According to DFT-r2SCAN, Bi4Mn2Fe2O11 (space group P1) has a formation energy per atom of -1.48 eV per atom.
At the DFT-r2SCAN level, Cd2Os(CN)6 (space group P-31m) shows a V/N of 15.5 Å³/atom.
According to DD-r2SCANH with spin-orbit coupling, potassium hexafluorostannate(IV) (space group P2<sub>1</sub>/c) has a DD-r2SCANH minimum direct gap minus fundamental gap of 0.00 eV.
At the DFT-HSE06 level, RhSbAs (space group P21/c) shows a calculated lowest direct bandgap of 0.75 eV. Measurements on it find a band gap of 0.4 eV (ceramic, 300 to 500 K, thermal gap, approximate, resistivity vs temperature).